Simulation summary

Crystal & Case & Theory & Remark & ΔH_r at 298 K [eV] \\
\hline
Mo(C6H6)2(g) + 3 N2H4(g) → Mo(s) + C6H6(g) + 6 HCN(g) + 6 H2(g) & - & ωB97M-V with measured sublimation enthalpies & this method missed its lab check & 3.05 \\
conversion of one W(CH3)6(g) with 12 O3(g) to W(s), releasing 6 CO2(g), 9 H2(g) and 12 O2(g) & - & CCSD(T) with measured sublimation enthalpies & - & -45.66 \\
the reaction Rh(acac)(cod)(g) → Rh(s) + cod(g) + 4/5 Hacac(g) + 3/10 C2H2(g) + 2/5 CO(g) & Hacac: acetylacetone (enol), acac: acetylacetonate, cod: 1,5-cyclooctadiene & ωB97M-V with measured sublimation enthalpies & this method missed its lab check & 0.58 \\
reaction 1/2 [Cu(iPr-amd)]2(g) + 1/4 O2(g) → Cu(s) + CH3CH(CH3)NC(CH3)NC(CH3)CH3(g) + 1/2 H2O(g) & iPr-amd: N,N'-diisopropylacetamidinate & ωB97M-V with measured sublimation enthalpies & this method missed its lab check & -0.75 \\
reaction NiCp(NO)(g) + HCHO(g) → Ni(s) + 5/2 C2H2(g) + CO(g) + H2(g) + NO(g) & - & ωB97M-V with measured sublimation enthalpies & this method missed its lab check & 4.21 \\
reaction TiF4(g) + 37/12 SiH3CH3(g) → TiSi2(s) + 1/3 SiF3CH3(g) + 3/4 SiF4(g) + 13/4 H2(g) + 11/4 CH4(g) & - & ωB97M(2) with measured sublimation enthalpies and rev-vdW-DF2's formation energy of the solid & the same calculation in ωB97M-V missed its lab check & -2.89 \\
reaction Sc(Me-amd)Cp2(g) + SiH3Cl(g) → ScSi(s) + 5/2 CpH(g) + 3/2 HCN(g) + 9/4 H2(g) + 1/4 N2(g) + HCl(g) & Me-amd: N,N'-dimethylacetamidinate & ωB97M-V with measured sublimation enthalpies and rev-vdW-DF2's formation energy of the solid & this method missed its lab check & 5.94 \\